formula & space group & system & method & remark & magnetization M [μ_B/atom] & measured \\
\hline
RhIr$_2$Fe(100) & #119 & 5.6 Å slab & GGA-PBEsol & - & 0.8 & - \\
MnAgSe$_2$ & #160 & - & GGA-PBEsol & not the ground state & 0.9 & - \\
NiFe$_4$ & #166 & - & r²SCAN & - & 2.4 & Fe0.8Ni0.2 (alloy): saturation moment per atom = 2.22 μB \\
Al$_3$Co$_2$ & #139 & - & DFT-LDA & - & 0.2 & - \\
CrAl4 & I4/m & (101) surface, 12.1 Å film & GGA-PBEsol & - & 0.2 & - \\
SbVS$_4$ & #12 & two-dimensional crystal, 2L & rVV10 & doubtful: the cells may differ in a second way, such as a distortion that only some of them made, so their differences needn't come from the stated change & 0.0 & - \\
Ni$_3$Pt$_2$Co$_2$(11-20) & #166 & 5.2 Å slab & r2SCAN+rVV10 & - & 1.0 & - \\
NiPt$_3$ & #47 & - & HSE & - & 0.6 & - \\